First-principles data

With harmonic transition-state theory on RPBE//rev-vdW-DF2, we obtain for the reaction Mo(CH2CHCH2)Cp(CO)2* → MoCp(CO)2* + CH2CHCH2* on Mo(321) (remark: DFT didn't follow the whole path) a log10(k_rev/s⁻¹) at 300 °C, per site at unit coverages of -8.0.